| formula | system | theory | remark | result |
|---|---|---|---|---|
| amorphous TiO2 surface with an OH density of 4.1 nm⁻² | reaction HfCpCl3 → Hf(C5H5)Cl2* + Cl* (HfCpCl3 = trichloro(cyclopentadienyl)hafnium), in-plane cell area 1.46 nm² | r2SCAN+rVV10 | one patch of a glass that a learned potential made; the saddle may be that of another motion | Hf–O separation at the saddle point for the bond that forms 2.16 Å; Cl–Ti separation at the saddle point for the bond that forms 2.38 Å; d_TS(Hf–Cl) of the bond cleaved in the reaction 3.55 Å; lower bound on the imaginary frequency of the transition state 20 1/cm |
| Cu2O(100) surface bearing 5.6 bridging OH groups per nm², representing the native oxide of copper | reaction HfCp2Me2 → Hf(C5H5)2Me* + Me* (with one of the surface's OH pulled off it and onto the Hf in the product's settled form, so that the unit has no bond to the surface; HfCp2Me2 = bis(cyclopentadienyl)dimethylhafnium), in-plane cell area 1.43 nm² | r2SCAN+rVV10 | - | Hf–O separation at the saddle point for the bond that forms 2.24 Å; C–Cu separation at the saddle point for the bond that forms 2.05 Å; d_TS(Hf–C) of the bond cleaved in the reaction 2.52 Å; lower bound on the imaginary frequency of the transition state 108 1/cm |
| bare (10-10) surface of wurtzite ZnO | reaction HfCl4 → HfCl3* + Cl* (dissociative adsorption), in-plane supercell area 1.34 nm² | r2SCAN+rVV10 | - | TS distance between the Hf and O atoms that become bonded 2.00 Å; TS distance between the Cl and Zn atoms that become bonded 2.22 Å; TS bond length of the Hf–Cl bond that is cleaved 3.50 Å; lower bound on the imaginary frequency of the transition state 75 1/cm |
| α-cristobalite SiO2(101) with 4.9 Q3 silanols (single Si-OH) per nm² | reaction O-Hf(NEtMe)3* + MeOH → O-Hf(NEtMe)2(OMe)* + HNEtMe (co-reactant's ligand exchange; following O-H* + Hf(NEtMe)4 → O-Hf(NEtMe)3* + HNEtMe; the grafted Hf is bonded to one O and one OH of the surface), in-plane supercell area 1.63 nm² | r2SCAN+rVV10 | - | TS distance between the Hf and O atoms that become bonded 2.26 Å; TS distance between the H and O atoms that become bonded 1.76 Å; TS distance between the H and N atoms that become bonded 1.31 Å; TS bond length of the shorter of the two O–H bonds that are cleaved 0.99 Å; TS bond length of the longer of the two O–H bonds that are cleaved 1.18 Å; TS bond length of the Hf–N bond that is cleaved 2.18 Å |
| amorphous Ta2O5 surface with an OH density of 4.7 nm⁻² | reaction HfCp(NMe2)3 → Hf(C5H5)(NMe2)2* + NMe2* (HfCp(NMe2)3 = (cyclopentadienyl)tris(dimethylamido)hafnium), in-plane cell area 1.27 nm² | r2SCAN+rVV10 | one patch of a glass that a learned potential made; the slab has a lower form | Hf–O separation at the saddle point for the bond that forms 2.10 Å; N–Ta separation at the saddle point for the bond that forms 2.02 Å; d_TS(Hf–N) of the bond cleaved in the reaction 3.03 Å; lower bound on the imaginary frequency of the transition state 55 1/cm |